DFT results

The point defect Ga_Zn in NiSe2Zn in No. 166 (-1.6% equibiaxial strain in (0001) ∥ cubic {111}, replacing 1 in every 7) was studied in DFT-LDA, where its average DOS within approximately ±0.4 eV of the Fermi level equals 0.592 states/eV per atom.
The point defect V_Ag (q = 0) in hexagonal disilver oxide in No. 164 (27-atom simulation cell) was studied in DFT (PBE), where its average DOS within approximately ±0.4 eV of the Fermi level equals 0.619 states/eV per atom.
A neutral Si vacancy (site 3 of 5) in PdPt5GeSi5 in P4mm (48-atom cell) was studied in r2SCAN+D3(BJ)-ATM, where its average DOS within approximately ±0.4 eV of the Fermi level equals 0.151 states/eV per atom.
The point defect O_N (next to 4 Ta and 2 W) in N2TaW in No. 25 (doped with 6.25% oxygen) was studied in DFT (PBEsol), where its average DOS within approximately ±0.4 eV of the Fermi level equals 0.389 states/eV per atom.
Within DFT (PBE), the point defect Mn_Ti (site 1 of 2) in NbSi8Ti3 in No. 8 (site fraction 1/6) is found to have an average DOS within approximately ±0.4 eV of the Fermi level of 0.387 states/eV per atom, a spin polarisation near the Fermi level of -2.37 %, a total magnetic moment per cell of 2.162 μB and a largest local spin magnetic moment μ_spin of 1.926 μB.
Within rSCAN, the point defect Nb_i (q = 0) in Ge4MoNb in No. 26 (24-atom simulation cell) is found to have an average DOS within approximately ±0.4 eV of the Fermi level of 0.246 states/eV per atom.
Within optB88-vdW, a neutral H interstitial in NbWSe4 in P-6m2 (24-atom cell) is found to have an average DOS within approximately ±0.4 eV of the Fermi level of 0.308 states/eV per atom.
Within LAK, a neutral N vacancy (next to 1 Hf and 5 Ti) in HfTi3N4 in Cmmm (32-atom cell) is found to have an average DOS within approximately ±0.4 eV of the Fermi level of 0.388 states/eV per atom.
Within DFT (r2SCAN), a neutral Pt vacancy in Pt2Al3 in P-3m1 (30-atom cell) (remark: doubtful) is found to have an average DOS within approximately ±0.4 eV of the Fermi level of 0.209 states/eV per atom.
Within RPBE, B2 AlSc is found to have an average DOS within approximately ±0.4 eV of the Fermi level of 0.500 states/eV per atom.
orthorhombic iron tetraboride was studied in DFT (PBEsol) (remark: doubtful), where its average DOS within approximately ±0.4 eV of the Fermi level equals 0.299 states/eV per atom.
The point defect V_Ge (q = 0) (next to 2 Ge, 1 Mo, 3 Si and 4 W) in Ge3Mo2Si5W2 in No. 6 (24-atom simulation cell) was studied in DFT (PBE), where its average DOS within approximately ±0.4 eV of the Fermi level equals 0.384 states/eV per atom.
Within rVV10, the point defect O_i (q = 0) in MoTe4W in No. 11 (24-atom simulation cell) is found to have an average DOS within approximately ±0.4 eV of the Fermi level of 0.414 states/eV per atom.
CoGa8Y2 in No. 65 was studied in DFT (r2SCAN), where its average DOS within approximately ±0.4 eV of the Fermi level equals 0.294 states/eV per atom.
Within DFT (PBE), the point defect Nb_Ti in B27 titanium monosilicide (doped with 25% niobium) (remark: doubtful: the average over energy may be far from the value at the Fermi level itself, and can even change the other way) is found to have an average DOS within approximately ±0.4 eV of the Fermi level of 0.468 states/eV per atom.
Within WC, VZn3 in Pm-3m is found to have an average DOS within approximately ±0.4 eV of the Fermi level of 0.492 states/eV per atom.
C15 ZrV2 in Fd-3m was studied in DFT (r2SCAN), where its average DOS within approximately ±0.4 eV of the Fermi level equals 1.803 states/eV per atom.
Within DFT (PBE), GaLaMg in No. 189 is found to have an average DOS within approximately ±0.4 eV of the Fermi level of 0.545 states/eV per atom, a polycrystalline shear modulus in the Voigt-Reuss-Hill approximation of 33.58 GPa, a Young's modulus E in the Hill approximation of 82.19 GPa, an elastic tensor component C11 of 83.40 GPa, an elastic tensor component C12 of 26.94 GPa and an elastic tensor component C13 of 34.80 GPa.
CoCuNi in No. 156 was studied in DFT-LDA, where its average DOS within approximately ±0.4 eV of the Fermi level equals 1.114 states/eV per atom, its spin polarisation near the Fermi level equals -57.09 % and its largest local spin magnetic moment μ_spin equals 1.535 μB.
Heusler Ag2InLi was studied in PW91 (remark: doubtful), where its average DOS within approximately ±0.4 eV of the Fermi level equals 0.303 states/eV per atom.
GeSiTi2 in No. 187 was studied in TPSS, where its average DOS within approximately ±0.4 eV of the Fermi level equals 0.546 states/eV per atom.
The point defect V_Al (q = 0) in θ-Al2Cu in No. 140 (24-atom simulation cell) was studied in DFT (PBEsol), where its average DOS within approximately ±0.4 eV of the Fermi level equals 0.379 states/eV per atom.
Ti5CoIn2N2 in I4/mmm was studied in DFT (r2SCAN) (remark: not the ground state), where its average DOS within approximately ±0.4 eV of the Fermi level equals 0.718 states/eV per atom, its spin polarisation near the Fermi level equals -14.53 % and its largest local spin magnetic moment μ_spin equals 1.351 μB.
Within DFT-LDA, Al6CuNi2Pt in No. 156 is found to have an average DOS within approximately ±0.4 eV of the Fermi level of 0.226 states/eV per atom.
Zr4WC5 in R-3m was studied in WC, where its average DOS within approximately ±0.4 eV of the Fermi level equals 0.248 states/eV per atom.
TiIrO4 in Cmmm was studied in DFT (r2SCAN), where its average DOS within approximately ±0.4 eV of the Fermi level equals 0.339 states/eV per atom.
Within DFT-LDA, TaMoS2Te2 in P3m1 (remark: doubtful) is found to have an average DOS within approximately ±0.4 eV of the Fermi level of 0.457 states/eV per atom.
The point defect V_Zr (q = 0) in rock-salt zirconium(III) nitride (32-atom simulation cell) was studied in DFT (PBE), where its average DOS within approximately ±0.4 eV of the Fermi level equals 0.327 states/eV per atom.
Within r2SCAN+rVV10+SOC, In3PSb2 in No. 156 (remark: doubtful) is found to have an average DOS within approximately ±0.4 eV of the Fermi level of 0.044 states/eV per atom.
Ni6As2P in P-6 was studied in PW91, where its average DOS within approximately ±0.4 eV of the Fermi level equals 0.600 states/eV per atom and its ΔH_mix relative to Ni2P (P-62m) and Ni2As (P-62m) equals 3.325 meV atom⁻¹.
Within DFT-LDA, Ge substituting for Ga (6-fold site) in Ga3Te4 in I41/amd (1 in 12) is found to have an average DOS within approximately ±0.4 eV of the Fermi level of 0.294 states/eV per atom.
The point defect V_In (q = 0) (next to 6 Te) in tetraindium tritelluride in No. 166 (28-atom simulation cell) was studied in DFT (r2SCAN), where its average DOS within approximately ±0.4 eV of the Fermi level equals 0.394 states/eV per atom.